At the PET-OMAD-S (machine-learned potential) level, V$_5$B$_2$C (I4/mcm) shows a Voigt–Reuss–Hill shear modulus of 183.2 GPa, an E$_{VRH}$ of 444.2 GPa, an elastic stiffness constant C$_{11}$ of 546.8 GPa, an elastic stiffness constant C$_{12}$ of 91.43 GPa, an elastic stiffness constant C$_{13}$ of 150.2 GPa and an elastic stiffness constant C$_{33}$ of 441.2 GPa.
At the r2SCAN meta-GGA level, Y$_5$Pt$_4$ (C2/m) shows a density of electronic states g(E) within roughly 0.4 eV on either side of the Fermi level of 0.679 states/eV per atom.
At the rMS-RPBEl level, the V$_4$AuSiC$_2$(11$\bar{2}$0) surface (P$\bar{6}$m2) (5.8 Å film) shows a calculated energy band gap of 0.00 eV.
According to optPBE-vdW, Zr3Ti3Ge2Si (P-62m) has a density of electronic states g(E) within roughly 0.2 eV on either side of the Fermi level of 0.655 states/eV per atom.
At the vdW-DF2 level, VReCoPt (P2/m) shows a density of electronic states g(E) within roughly 0.4 eV on either side of the Fermi level of 0.834 states/eV per atom.
According to rVV10, an isolated sheet of CuSO$_4$ (P2$_1$/m) (2 layers) (remark: not the ground state; doubtful) has an effective mass of electrons of 5.08 m₀.
At the r2SCAN meta-GGA level, the Hf$_2$VN$_3$(10$\bar{1}$0) surface (P$\bar{3}$m1) (8.1 Å film) (remark: doubtful) shows a calculated energy band gap of 0.00 eV.
According to AM05, In substituting for Nb in fergusonite YNbO4 (C2/c) (1 in 4) (remark: doubtful: it includes the strain energy of another functional's geometry) has an energy of substitution of 8.20 eV.